According to HSE06 hybrid DFT, interstitial O near the a-HfO₂/a-In₂O₃ interface (depth 2.4 Å in a-HfO₂ from interface 1, q = +2: 1 Hf and 2 O neighbours, q = -2: 2 Hf and 2 In neighbours) (remark: one site in one model; the glass itself may hold the carrier; the defect moves or rebonds away from this site; its depth differs with its charge; this method missed its lab check) has a defect level (+2/+1) above EV of a-In₂O₃ of 0.51 eV, an EC − Et (+2/+1, a-In₂O₃) of 1.52 eV, a defect level (+2/+1) above EV of a-HfO₂ of 0.81 eV and an EC − Et (+2/+1, a-HfO₂) of 4.75 eV.